Formula, Symmetry, Theory, Remark, Result
PbGe4C, P3m1, PBEsol, -, energy of formation 0.5 eV per atom
BaZnSnSi2, I-4m2, PET-MAD-S 1.6 (machine-learned potential), -, bulk modulus 51 GPa
AgScTe2, P-42_1m, AM05, -, volume 26 Å³ per atom
TiHfSi, Fmmm, PBEsol, -, bulk modulus 146 GPa
LiAu5, P4/mmm, r²SCAN+rVV10, doubtful, density of states within about 0.2 eV of the Fermi level 0.229 states/eV per atom
KZn2AlS4, I-42m, PBEsol, -, mean electron mass 0.20 electron masses
Ti3Pd, Pm-3n, HSE06, -, volume 16 Å³ per atom
InPS2Se2, C2, r²SCAN+D3(BJ), -, volume 26 Å³ per atom